Calculated properties

Compound, Case, Method, Remark, Isotropic ²⁵Mg hyperfine coupling a [MHz], Axial ²⁵Mg hyperfine coupling b (A∥ = a + 2b) [MHz]
B1 magnesium monoxide, "Mg-site Pd (Pd_Mg), charge 0, spin 1, about Oh symmetry, nucleus: Mg with 6 O at 2.10 to 2.11 Å, 2.98 Å from the atom with the most spin, mean of 12 alike", r²SCAN on HSE06 geometries, the isotropic part lacks core polarization, 0.37, -0.12